Computed values

r2SCAN meta-GGA run on zinc-blende ZnSe (F4̄3m) finished: density ρ = 5.27 g/cm^3, E_compound − E_competing phases = -527 meV per atom, E_coh per atom = 2.85 eV atom⁻¹; vs measured: density 5.26 g/cm³ (300 K), cohesive energy 2.7 eV per atom (zincblende)
r2SCAN+rVV10 run on schafarzikite-type MgO₄Sb₂ finished: density ρ = 5.22 g/cm^3, E_coh per atom = 4.64 eV atom⁻¹; vs measured: density 5.09 g/cm³